[r2SCAN with HSE06 band edges] Rh₃Pd/a-SiO₂ interface (remark: a learned potential made the glass; doubtful): p-type SBH = 4.63 eV
[r2SCAN with HSE06 band edges] Ti₃W/a-HfO₂ interface (remark: a learned potential made the glass; doubtful): p-type SBH = 4.28 eV
[r2SCAN with HSE06 band edges] Ba₃Be/a-HfO₂ interface (remark: a learned potential made the glass; doubtful): p-type SBH = 4.55 eV
[r2SCAN with hybrid band edges] a-Ti₀.₆Hf₀.₄O₂ gate dielectric on 4H-SiC (remark: a learned potential made the glass): hole barrier height = 1.85 eV
[r2SCAN with HSE06 band edges] La3Ir on amorphous ZrO2 (remark: a learned potential made the glass; doubtful): p-type SBH = 4.33 eV
[r2SCAN with hybrid band edges] a-Ti₀.₉Ga₀.₁O₁.₉₅ gate dielectric on GaN (remark: a learned potential made the glass): hole barrier height = 0.884 eV
[r2SCAN with HSE06 band edges] Mo₃La/a-ZrO₂ interface (remark: a learned potential made the glass; doubtful): p-type SBH = 4.30 eV
[r2SCAN with HSE06 band edges] Sr₃Ta/a-Al₂O₃ interface (remark: a learned potential made the glass; doubtful): p-type SBH = 4.97 eV
[r2SCAN with HSE06 band edges] AuBe/a-HfO₂ interface (remark: a learned potential made the glass; doubtful): p-type SBH = 4.11 eV
[r2SCAN with HSE06 band edges] V/a-HfO₂ interface (remark: a learned potential made the glass; doubtful): p-type SBH = 4.12 eV
[r2SCAN with HSE06 band edges] Ni₃Zn/a-ZrO₂ interface (remark: a learned potential made the glass; doubtful): p-type SBH = 3.61 eV
[r2SCAN with HSE06 band edges] Nb₃Ti/a-HfO₂ interface (remark: a learned potential made the glass; doubtful): p-type SBH = 4.10 eV
[r2SCAN+rVV10 with HSE06 band edges] Y₂BiO₂(001) [I4/mmm]/Pb₂ZrTiO₆(100) [I4mm] [perovskite (110)] Schottky contact (remark: this method failed a lab check: a barrier's change between two metals on one substrate): p-type SBH = 3.13 eV
[r2SCAN with HSE06 band edges] Ru₃Pt/a-Al₂O₃ interface (remark: a learned potential made the glass; doubtful): p-type SBH = 3.49 eV
[r2SCAN with HSE06 band edges] Ta₃Nb/a-ZrO₂ interface (remark: a learned potential made the glass; doubtful): p-type SBH = 3.98 eV
[r2SCAN with HSE06 band edges] NbTc/a-Al₂O₃ interface (remark: a learned potential made the glass; doubtful): p-type SBH = 4.35 eV
[r2SCAN with HSE06 band edges] Pd on amorphous HfO2 (remark: a learned potential made the glass; doubtful): p-type SBH = 2.93 eV
[r2SCAN with HSE06 band edges] Os₃Mg/a-ZrO₂ interface (remark: a learned potential made the glass; doubtful): p-type SBH = 4.14 eV
[r2SCAN with HSE06 band edges] HfZr/a-SiO₂ interface (remark: a learned potential made the glass; doubtful): p-type SBH = 5.71 eV
[r2SCAN with HSE06 band edges] Ag₃Hf/a-Al₂O₃ interface (remark: a learned potential made the glass; doubtful): p-type SBH = 4.44 eV
[r2SCAN with HSE06 band edges] Mg₃Ti/a-Al₂O₃ interface (remark: a learned potential made the glass; doubtful): p-type SBH = 5.00 eV
[r2SCAN with HSE06 band edges] Au₃Ag/a-HfO₂ interface (remark: a learned potential made the glass; doubtful): p-type SBH = 3.34 eV
[r2SCAN with hybrid band edges] a-Hf₀.₆B₀.₄O₁.₈ gate dielectric on 4H-SiC (remark: a learned potential made the glass): hole barrier height = 2.54 eV
[r2SCAN with HSE06 band edges] CaNi/a-Al₂O₃ interface (remark: a learned potential made the glass; doubtful): p-type SBH = 5.06 eV